DFT (r2SCAN) run on amorphous InGaZnO4 (cooled at 3 K/ps), Ga atom (bonded to 5 O; 3.72 Å from the defect) at interstitial H (charge -1; as H on metal; nearest metals Zn at 1.8 Å, In at 1.9 Å, Zn at 2.5 Å, In at 3.4 Å and Zn at 3.5 Å) (remark: not checked against measurements; a learned potential made the glass; usually not the lowest form at this charge; includes a lasting rearrangement of the glass; without the cell's charged background, about 0.2 eV higher per unit of positive charge; with the core hole its sign may differ) finished: Ga 1s binding energy shift in the initial-state approximation, relative to the Ga mean in the pristine film = -0.03 eV, defect-induced initial-state shift in the Ga 1s binding energy of the same atom = 0.09 eV